Ge4SSe3 in Pm, no. 6
functional: TASK
computed minimum direct band gap: 1.576 eV

Cs2FCl in R-3m, +1.2% biaxial strain in the (0001) plane
functional: HSE06@PBE
computed minimum direct band gap: 6.370 eV